formula & case & functional & remark & energy of the molecule beside the bond before it reacts (relative to the free gas and the empty glass) [eV] \\
\hline
CaMgSi$_2$O$_6$ glass & reaction Si-O + NH3 → Si-NH2 + H-O of one molecule with one Si-O bond, at one 1.65 Å bond selected for low product energy, attacked Si coordinated by 4 O, leaving O by 1 Si and 2 Mg, its other bonds at 113° and 125° to the breaking bond & r2SCAN on r2SCAN+rVV10 geometries & not checked against measurements; a learned potential made the glass; other bonds change too; the search is unsure in glasses with a metal & 0.13 \\
LaAlO$_3$ glass & reaction La-O + H2 → La-H + H-O of one molecule with one La-O bond, at one typical 2.5 Å bond of the attacked LaO8 unit, leaving-group O attached to 1 Al and 3 La, its other bonds at 92°, 98° and 104° to this one & r2SCAN+rVV10 & not checked against measurements; a learned potential made the glass; other bonds change too; the search is unsure in glasses with a metal; includes a lasting rearrangement of the glass & 1.01 \\
a-C:H with 36 at.% H (modeled as C$_{96}$H$_{54}$) & reaction C=C + NH3 → C(NH2)-CH of one molecule with one C=C bond, at one 1.34 Å bond picked as typical, with the attacked C bonded to 1 H and 2 C, and the double bond's other C to 3 C at angles of 117° and 126° to the bond & PBE0-D3(BJ) on r2SCAN+rVV10 geometries & not checked against measurements; the glass is a bond-switching model & 0.60 \\
amorphous ZrSiO4 & reaction Si-O + H2 → Si-H + H-O of one molecule with one Si-O bond, at one 1.67 Å bond picked for a low product, with the attacked Si bonded to 4 O, and the leaving O to 1 Si and 2 Zr at angles of 98° and 105° to the bond & rev-vdW-DF2 on r2SCAN+rVV10 geometries & not checked against measurements; a learned potential made the glass; the search is unsure in glasses with a metal & -0.04 \\
GeS$_2$ glass & reaction S-S + CH3OH → S-OCH3 + H-S of one molecule with one S-S bond, reacting bond 2.06 Å long, chosen for a low transition-state energy, attacked atom S bonded to 1 S and 1 Ge, leaving atom S bonded to 1 S and 1 Ge, angle 93° to the bond & rev-vdW-DF2 on r2SCAN+rVV10 geometries & not checked against measurements; a learned potential made the glass & -0.18 \\
non-crystalline SiC hydrogenated to 42 at.% H (cell formula Si$_{40}$C$_{44}$H$_{60}$) & reaction Si-Si + CH3OH → Si-OCH3 + H-Si of one molecule with one Si-Si bond, one typical site, d(Si–Si) = 2.47 Å, attacked Si bound to 3 C + 1 Si, leaving Si to 3 C + 1 Si, ∠(attacked–leaving–neighbor) = 94°, 119°, 126° & rev-vdW-DF2 on r2SCAN+rVV10 geometries & not checked against measurements; the glass is a bond-switching model & 2.05 \\
organosilicate glass (SiCOH) with one methyl group to each Si (modelled as Si22C22O33H66) & reaction Si-O + H2S → Si-SH + H-O of one molecule with one Si-O bond, at one 1.63 Å bond picked for a low transition state, with the attacked Si bonded to 3 O and 1 C, and the leaving O to 2 Si at an angle of 132° to the bond & PBE0-D3(BJ) on r2SCAN+rVV10 geometries & not checked against measurements; the glass is a bond-switching model & -0.42 \\
Nb$_2$O$_5$ glass & reaction Nb-O + CH3OH → Nb-OCH3 + H-O of one molecule with one Nb-O bond, at a typical Nb–O–Nb linkage of 110°, breaking bond 2.05 Å, target Nb bonded to 7 O, leaving O to 2 Nb & PBE0-D3(BJ) on r2SCAN+rVV10 geometries & not checked against measurements; a learned potential made the glass; other bonds change too; the search is unsure in glasses with a metal & -0.26 \\